DFT results

formula  system  method  remark  result
breaking of the Si-O bond in a cluster model of SiO2, SiF3-OSiH3, on reaction with OH⁻ in the aqueous phase  2 added explicit waters, c(etchant) = 1 mol/L, along the associative path  PBE0-D3(BJ)/SMD//B3LYP-D4  this method missed its lab check  free energy of activation ΔG_act (25 °C, max. rise from reactants or any prior minimum) 69.2 kJ/mol; base-10 logarithm of the per-bond Eyring rate in s⁻¹ at 25 °C and an etchant concentration of 1 mol L⁻¹ 0.7
gallium arsenide  W at an interstitial site (W_{i}), charge +1, spin 1/2, about C3v symmetry, nucleus: Ga with 4 As at 2.40 to 2.59 Å and 1 W at 2.58 Å, 2.58 Å from the atom with the most spin, mean of 3 alike  DD-PBE0 on HSE06 geometries  -  net unpaired spin inside the atomic Voronoi polyhedron 0.007 electrons